When an unsaturated bond on a Si atom bonded to three C atoms, close to the interface of SiO₂ on 4H-SiC(112̄0) (0.8 Å into the 4H-SiC from interface 2, total charge +1, reaction: Si-H + H on an anion → bare Si + H2) is calculated with DFT-HSE06 (remark: one path at one site in one model; the H2 is bound to the site; this method missed its lab check), the activation barrier in the forward direction is 1.02 eV, the barrier height for the reverse reaction is 0.14 eV and the reaction energy, ΔE is 0.88 eV. We ran DFT-HSE06 on the Si_3≡Si• defect near the interface of SiO₂ on Si-strained Si₀.₇₅Ge₀.₂₅(001) (0.8 Å into the Si0.75Ge0.25 from interface 2, total charge 0, reaction: Si-H + H2O → Si-OH + H2) (remark: one path at one site in one model; not checked against measurements) and found that its activation barrier in the forward direction is 1.26 eV, its barrier height for the reverse reaction is 1.41 eV and its reaction energy, ΔE is -0.15 eV. We ran r2SCAN+rVV10 on near-interface trivalent silicon (two Si back bonds, one O back bond), SiO₂ on Si(001) (1.2 Å into the Si from interface 1, total charge 0, reaction: Si• + H2 → Si-H + H) (remark: one path at one site in one model; the released atom ends up bonded, not free; the same calculation in HSE06 missed its lab check) and found that its activation barrier in the forward direction is 0.85 eV, its barrier height for the reverse reaction is 1.24 eV and its reaction energy, ΔE is -0.39 eV. We ran DFT-r2SCAN on near-interface regular oxygen atom, a-SiO₂ on a-InGaZnO₄ (3.3 Å into the amorphous InGaZnO4 from interface 1, total charge +1, reaction: O-H → H on another O, sought towards the channel's middle) (remark: one path at one site in one model; not checked against measurements) and found that its activation barrier in the forward direction is 0.42 eV.